(10-10) BaPd2Ge surface (R-3m, rhombohedral), 12.6 Å thin film / r²SCAN / work function 3.26 eV
Ca4MgGa3 (P4/mmm), Al substituting for Ga (site 1 of 3), 1 in 12 / MACE-MPA-0 (machine-learned potential) / substitution energy 0.53 eV
BaSiP2O8 (C2/m), Mo substituting for Si, 1 in 4 / r²SCAN+rVV10 (remark: doubtful: it includes the strain energy of another functional's geometry) / substitution energy 3.45 eV
Sc3Ir2CoSn3 (P-62m, hexagonal), neutral Sn-on-Ir antisite defect (Sn_Ir), cell size N_atoms = 27 / r²SCAN (remark: doubtful) / density of states within about 0.4 eV of the Fermi level 0.251 states/eV per atom
Ca4YSe5 (I4/m) / PBEsol / bulk modulus 59 GPa
TaRhNi4 (F-43m) / r²SCAN / lattice constant a 6.587 Å / density 12.05 g/cm³ / mean distance to the nearest neighbour 2.455 Å / mean distance from Ni to its 6 nearest neighbours 2.329 Å
Mg2Ru2Sn, (100) film, ca. 10 Å thick, in the ordered crystal's own setting, outermost Mg sites occupied by Zn / r²SCAN (remark: doubtful: the cells may be in different spin or electronic states, so their differences needn't come from the stated change) / density of states within about 0.2 eV of the Fermi level 0.593 states/eV per atom
Mg2Sc2Zr (I4/mmm) / r²SCAN / volume 23.5 Å³/atom
(1 0 0) KAuTe2 surface (P4/mbm, tetragonal), 8.0 Å thin film / HSE06 / ionization potential 5.81 eV
Zr2TiMoC4 (R3m, rhombohedral), neutral interstitial C (C_i), supercell size: 32 atoms, reference: pure elements / PBEsol / formation energy 3.10 eV
(10-10) ScIrSn surface (P-62m, hexagonal), 6.5 Å thin film / PET-MAD-S 1.6 (machine-learned potential) / surface energy 1.73 J/m2
(0 0 1) TaW5Mo6 surface (Immm, orthorhombic), 6.7 Å thin film / r²SCAN / work function 4.79 eV